We ran r²SCAN with a full core hole on an O atom (neighbours Ga at 1.83 Å (which has 4 O), Ga at 1.83 Å (4 O), In at 2.20 Å (6 O)) in amorphous InGaZnO4 of low density (5.24 g/cm³) (defect-free, quenched sample 3, 1 eV broadening, energy scale calibrated to ZnO's measured peak) (remark: not checked against measurements; a learned potential made the glass) and found that its peak cross-section of the O K-edge absorption (1st of 3 peaks) is 1.17 Mb, its peak cross-section of the O K-edge absorption (2nd of 3 peaks) is 0.88 Mb and its peak cross-section of the O K-edge absorption (3rd of 3 peaks) is 0.46 Mb.